Calculated properties

Crystal, System, Functional, Remark, "avg. ICOHP(Al–Ni) before modification (intact back bonds, lifted surface Al bound to 2 added N) [eV]", Average ICOHP of the intact Al–Ni back bonds after modification for a lifted surface Al atom bonded to 2 added N [eV]
"N-covered NiAl(110) at a coverage of 4.3 N atoms/nm², starting from the clean surface", 0.92 nm² surface cell, r2SCAN+rVV10, "a rebuilt layer, which a real surface needn't reach; from a provisional projection", -1.43, -1.66